Compound & Space group & System & Theory & Remark & Result \\
\hline
isolated Cu adatom on Pt(111) under 1.5% biaxial tensile strain & - & - & PBEsol & the same calculation in r2SCAN+rVV10 missed its lab check on metal adatoms & adsorption energy from the free atom (negative if bound) -3.674 eV \\
iPrOH adsorbed on fluorinated bixbyite In2O3(111), with 3.4 bridging F per nm² & - & intact molecule, surface coverage 0.56 nm^-2 & r2SCAN+rVV10 & - & shortest bond from adsorbate O to surface In 2.24 Å; shortest hydrogen bond (O-H···F, from the adsorbate's H to the acceptor) 1.59 Å; largest change in O-H bond length on adsorption 0.033 Å; largest change in C-O bond length on adsorption 0.031 Å \\
W(CO)$_{4}$* → W(CO)$_{3}$* + CO* on W(110) & - & - & optB88-vdW//rev-vdW-DF2 & this method puts whole depositions too far uphill; a ligand is bound by another atom than usual & reaction energy (each species adsorbed separately) -0.12 eV \\
SiH$_{3}$SiH* → SiH$_{3}$* + SiH* on the Si-terminated ZrSi$_{2}$(021) surface (c < a < b) & - & - & harmonic transition-state theory on RPBE//rev-vdW-DF2 & the barrier may be far too high, as the path may not begin at the reactant's lowest pose; the path may not begin at the reactant's pose & log10 of the backward rate constant in s⁻¹ (300 °C, per site at unit coverages) 2.3 \\
Ru & P6$_{3}$/mmc, No. 194 & brittle cleavage along a (0001) sheet of Cd solutes occupying Ru lattice sites, 1 Cd per 4 primitive in-plane unit cells (planar density 3.95 × 10¹⁴ cm⁻²), electrically neutral cell, fracture plane between layers 2.13 Å apart, Cd inside the crystal before fracture & r2SCAN & r2SCAN probably overstates the clean faces' magnetism & Bader charge of Cd 0.30 e; shortest Cd-Ru distance 2.704 Å; expansion normal to the sheet 0.09 Å \\
Ni_3 on hydroxylated monoclinic HfO$_{2}$($\bar{1}$11), terminal OH density 2.3 nm⁻², bridging OH density 2.3 nm⁻² & - & lowest-energy structure found, unreacted with the surface & r2SCAN+rVV10 & this method missed its lab check; rests on an intact structure that is metastable against reacting with the surface & binding energy per atom against isolated adatoms (positive if bound) 0.22 eV; energy to detach one atom as an isolated adatom 0.56 eV; energy per atom relative to the bulk metal 1.87 eV; binding energy per atom against free atoms (positive if bound) 2.97 eV \\
the reaction RhCl(CO)2* + Al* → Rh(CO)2* + AlCl* on Rh(211) precovered with 5.6 Al per nm² & - & 1.07 nm² cell & harmonic transition-state theory on r2SCAN+rVV10//rev-vdW-DF2 & the same calculation in rev-vdW-DF2 missed its lab check on clean surfaces' barriers; a ligand is bound by another atom than usual; an adsorbed state may be short-lived; it may split as it lands; the slab's lower magnetic state isn't used; may be too fast, as any rise to the separated fragments isn't counted & log10 of the forward rate constant in s⁻¹ (200 °C, per site at unit coverages) 9.9; log10 of the forward rate constant in s⁻¹ (300 °C, per site at unit coverages) 10.4; log10 of the forward rate constant in s⁻¹ (400 °C, per site at unit coverages) 10.8 \\
GaAl$_{7}$N$_{8}$ & Cm, No. 8 & Sc$_\text{Ga}$, ordered alloy, chemical potentials referenced to the elemental phases & HSE06 & a hybrid suits this metal reservoir poorly; not checked against measurements & formation energy with Fermi level in mid gap -1.82 eV; most stable charge with Fermi level in mid gap 0.00 e; formation energy with Fermi level at valence band top (charge 0) -1.82 eV \\
Langmuir–Hinshelwood step MoI$_{4}$* + Si* → MoI$_{3}$* + SiI* on Si-precovered (8.9 Si per nm²), Si-terminated Mo$_{3}$Si(110) & - & in-plane cell area 1.35 nm² & harmonic transition-state theory on RPBE//rev-vdW-DF2 & may be too fast, as any rise to the separated fragments isn't counted & log10 of the forward rate constant in s⁻¹ (200 °C, per site at unit coverages) 7.1; log10 of the forward rate constant in s⁻¹ (300 °C, per site at unit coverages) 8.0; log10 of the forward rate constant in s⁻¹ (400 °C, per site at unit coverages) 8.7 \\
phosphorus-doped oxide (PSG) with 1 P per 8 Si (Si$_{32}$P$_{4}$O$_{74}$ cell) & - & reaction P-O + HBr → P-Br + H-O of one molecule with one P-O bond, at a representative 1.55 Å P–O bond, attacked P coordinated by 4 O, leaving O by 1 P and 1 Si, P–O–Si angle 152° & rev-vdW-DF2 on r2SCAN+rVV10 geometries & the same calculation in r2SCAN+rVV10 missed its lab check on reaction energies; the glass is a bond-switching model & reaction energy (from the free gas and the empty glass, negative if favourable) 1.22 eV \\
gaseous SeMe & - & name: methylselenium & binary-encounter-Bethe (BEB) theory on G0W0 levels//ωB97X-D3(BJ) & not checked against measurements & electron energy at the peak of the ionization cross section 61 eV \\
gaseous CoF(NH2) & - & name: amidofluorocobalt & G0W0@ωB97X-D3(BJ)//ωB97X-D3(BJ) & not checked against measurements & binding energy of occupied level 7 (counted from the highest, with levels of like energy grouped) 12.7 eV; binding energy of occupied level 8 (counted from the highest, with levels of like energy grouped) 13.1 eV; binding energy of occupied level 9 (counted from the highest, with levels of like energy grouped) 13.3 eV; binding energy of occupied level 10 (counted from the highest, with levels of like energy grouped) 13.3 eV; binding energy of occupied level 11 (counted from the highest, with levels of like energy grouped) 13.5 eV; binding energy of occupied level 12 (counted from the highest, with levels of like energy grouped) 13.6 eV \\
an extra Ir atom in silicon-rich hydrogenated amorphous silicon nitride (SiN:H) with 13% H & - & charge 0, mean over cells' lowest sites & HSE06 on r2SCAN geometries & not checked against measurements; the glass is a bond-switching model; an electronic state is unsure & solution energy (against a free Ir atom) -6.35 eV \\
Y atom inserted into amorphous Ni$_{50}$Zr$_{50}$ & - & starting positions at the largest voids, after relaxation, mean over sites & r2SCAN & not checked against measurements; a learned potential made the glass & solution energy (against bulk Y) 0.75 eV; solution energy at the easiest hop's saddle (against bulk Y) 2.15 eV \\
reaction IrCp(CO)2* → Ir(cyclo[CCHCHCHCH])(CO)2* + H* on Ir(111) precovered with 5.6 CO per nm² & - & in-plane cell area 1.61 nm² & r2SCAN+rVV10//rev-vdW-DF2 & the same calculation in rev-vdW-DF2 missed its lab check on clean surfaces' barriers; an adsorbate's ring lies on the surface, and has nearly left its metal & activation barrier from the adsorbed reactant 0.58 eV \\
cleavage of the Si–N bond of the silicon nitride cluster model Si(NH$_{2}$)$_{2}$(OH)-NHSiH$_{3}$ by H$_{3}$PO$_{4}$ in aqueous solution & - & 1 M etchant, 3 more waters treated explicitly, associative channel & PBE0-D3(BJ)/SMD//B3LYP-D4 & this method missed its lab check; the change with temperature is unreliable; probably overstates the barrier, as another protonated group would leave first; ωB97M-V's Si-N barriers are far below those from measured etch rates & log10 of the Eyring rate per bond in s⁻¹ (80 °C, 1 mol/L of etchant) 4.9; log10 of the Eyring rate per bond in s⁻¹ (160 °C, 1 mol/L of etchant) 6.2 \\
Hf(NEtMe)4 adsorbed on a free monolayer of WS2 & - & intact molecule, surface coverage 0.72 nm^-2 & RPBE-D3//r2SCAN+rVV10 & not checked against measurements & adsorption energy (negative if bound) -1.00 eV \\
product complex of the gas-phase ligand exchange Ni(dmap)2 + AlH3 → NiH(dmap) + AlH2(dmap) & - & singlet; dmap: 1-dimethylamino-2-propoxide & ωB97X-D3(BJ) & spin-contaminated & Al-O distance (bond that the reaction forms) 1.77 Å; Al-O Mayer bond order (bond that the reaction forms) 1.34 \\
hydroxylated wurtzite ZnO(0001) surface with 5.6 OH per nm² in bridge sites & - & O atom (in C2H7O3Sn; bonded to C and Sn) of the adsorbed product of the step O-Sn(OMe)3* + H2O → O-Sn(OH)(OMe)2* + MeOH (earlier: Sn(OMe)4 monomer binds at O-H and loses OMe as MeOH), coverage = 0.92/nm2 & r2SCAN ΔSCF on r2SCAN+rVV10 geometries & not checked against measurements; the slab has an unscreened polarization field; the product may have lower forms & core-level O 1s binding-energy shift (relative to O bonded to C and Sn in gaseous Sn(OMe)4) -3.14 eV; initial-state part of the O 1s shift (relative to O bonded to C and Sn in gaseous Sn(OMe)4) -2.02 eV; final-state (screening) part of the O 1s shift (relative to O bonded to C and Sn in gaseous Sn(OMe)4) -1.12 eV \\
amorphous In-Ga-Zn oxide (In:Ga:Zn = 5:1:6) & - & O atom (bonded to 2 In and 1 Zn; to 3 In and 1 Zn without the defect; 2.53 Å from the defect) at an O vacancy holding one H (charge -1; as H on metal; the missing O was bonded to 3 In and 1 Zn; nearest metals Zn at 1.7 Å, In at 1.9 Å, In at 2.7 Å, Zn at 3.1 Å and In at 3.2 Å) & LAK on r2SCAN geometries & such values missed their lab check; a learned potential made the glass; metals trap two of the electrons, and in HSE06 such forms are almost never as stable as charge +1 & quadrupole coupling C_Q of ¹⁷O -2.89 MHz \\
Ni(CH$_{3}$)Cl adsorbed on the Al-terminated Ni$_{2}$Al$_{3}$(10$\bar{1}$1) surface & - & - & rev-vdW-DF2 & - & shortest bond from adsorbate Ni to surface Al 2.34 Å; shortest bond from adsorbate C to surface Al 2.07 Å; shortest bond from adsorbate Cl to surface Al 2.32 Å; Ni-C bond length within the adsorbate 2.27 Å; longest C-H bond length within the adsorbate 1.13 Å; Ni-Cl bond length within the adsorbate 2.35 Å \\
HfZrO4 & Cmmm & Rh on Zr's site, in the growth that favours it most, with chemical potentials relative to the elements of -0.32 eV for Rh and -8.68 eV for Zr & r2SCAN with HSE06 band edges & the host itself is unstable; the chemical potentials are unsure; not checked against measurements & formation energy with Fermi level at valence band top (charge +2) -0.89 eV; formation energy with Fermi level at valence band top (charge +1) -0.22 eV; formation energy with Fermi level at valence band top (charge 0) 1.02 eV; formation energy with Fermi level at valence band top (charge -1) 2.92 eV; formation energy with Fermi level at valence band top (charge -2) 6.89 eV; formation energy with Fermi level at valence band top (charge -3) 11.21 eV \\
amorphous InGaZnO4 & - & H atom (neighbours Ga at 1.74 Å (which has 4 O), Zn at 1.79 Å (4 O); nearest O at 2.45 and 2.48 Å) at an O vacancy holding one H (charge 0; as H on metal; the missing O was bonded to 2 In and 1 Zn; nearest metals In at 2.0 Å, In at 2.0 Å, Zn at 2.2 Å, Ga at 2.9 Å and Ga at 3.0 Å) & HSE06 on r2SCAN geometries & a learned potential made the glass; it may ionize in a larger cell; this form is never the stable one in HSE06 & net s spin on the atom (in its PAW sphere) 0.018 electrons \\
slab of Ge(111) whose top-layer atoms are each capped with one H & - & etch step (*Ge)Ge(OH)3 + H2O(g) → *GeH + Ge(OH)4(g) (H2O breaking the last Ge-Ge back bond), simulation cell of 1.25 nm² & RPBE//r2SCAN+rVV10 & not checked against measurements & adsorption energy before reaction (negative if bound) -0.20 eV; reaction energy (from the separated reactants to the separated products) 0.09 eV; reaction energy (from the separated reactants to the adsorbed products, before desorption) 0.29 eV; desorption energy of the gaseous product -0.20 eV \\